We ran r2SCAN+rVV10 on Nb1 Te5 in Cmcm and found that its barrier to sliding is 4.20 meV/Å² and its barrier to sliding, at the harder gap if there are two is 4.20 meV/Å². When Sc4SiS3 in I4/mmm is calculated with revTPSS, the volume is 18.2 Å³ per atom. We ran DFT-r2SCAN on the (10-11) surface of χ-WCo3 and found that its work function is 4.67 eV. We ran a search for hops corrected in HSE06 (with a learned potential, which alone relaxed some or all structures) on quadruple perovskite SrCu3Sn4O12 (ion: O, by: vacancy, directions: 3) (remark: here with no correction for the supercell's size) and found that its migration barrier for O by vacancies in all three directions, by HSE06 is 0.93 eV.